Calculated properties

We ran SevenNet-l3i5 (machine-learned potential) on ordered Mg₀.₅Cd₀.₂₅Zn₀.₂₅O [R3m] and found that its incompressibility is 150 GPa.
When gallium nitride is calculated with GGA-PBEsol, the incompressibility is 189 GPa. Experimentally, GaN (P63mc) has a bulk modulus of 204 GPa (300 K).
When In2HfSiO7 [Cm] is calculated with SevenNet-l3i5 (machine-learned potential), the incompressibility is 112 GPa.
We ran SevenNet-0 (machine-learned potential) on ordered AgGa₀.₅Al₀.₅O₂ [Pc] and found that its incompressibility is 101 GPa.
When Hg5Se2Te3 [I-4m2] is calculated with GGA-PBE, the incompressibility is 37 GPa.
We ran PET-MAD-S 1.6+D3(BJ) (machine-learned potential) on BiSbSe₃ [R3m] and found that its incompressibility is 37 GPa.
When TiTa₂NbC₄ [R3m] is calculated with PET-MAD-S 1.6 (machine-learned potential), the incompressibility is 242 GPa.
We ran rigid-ion Morse (force field) on bunsenite (nickel oxide) (remark: not the ground state) and found that its incompressibility is 193 GPa. When it is measured, the bulk modulus is 195 GPa (bunsenite, periclase group, adiabatic, from compression data, Birch-Murnaghan fit).
When BaCaSn2O6 [P4/mmm] is calculated with GGA-PBE, the incompressibility is 140 GPa.
We ran GGA-PBE on galena (lead sulfide) and found that its incompressibility is 53 GPa. As measured, it has a bulk modulus of 62.2 GPa (300 K).
We ran GGA-PBE on AuNi [P4/mmm] and found that its incompressibility is 160 GPa.
We ran SevenNet-l3i5 (machine-learned potential) on CaTi₂ZrO₆ [Fm3̄m] and found that its incompressibility is 180 GPa.
When ordered Al₀.₅InGa₀.₅AsBi [Pmm2] is calculated with DFT-LDA, the incompressibility is 52 GPa.
When KSbO3 [Pm-3m] (at 2 GPa) is calculated with GGA-PBEsol, the incompressibility is 153 GPa.
When LiAgSe [F-43m] is calculated with GGA-PBEsol, the incompressibility is 54 GPa.
When ordered Hg₀.₅Zn₀.₅S [P3m1] is calculated with Stillinger-Weber (force field), the incompressibility is 85 GPa.